Simulation summary

Task: estimate the r2SCAN result for monoclinic Sc8P3S4 (C2/m).
Answer: σ_abs/V for a small spherical nanoparticle in water at λ = 400–700 nm 22 μm²/μm³ and σ_abs/V for a small spherical nanoparticle in water at λ = 700–1350 nm 12 μm²/μm³

Task: estimate the r2SCAN result for monoclinic Y6SiP2S3 (C2/m).
Answer: σ_abs/V for a small spherical nanoparticle in water at λ = 400–700 nm 15 μm²/μm³ and σ_abs/V for a small spherical nanoparticle in water at λ = 700–1350 nm 17 μm²/μm³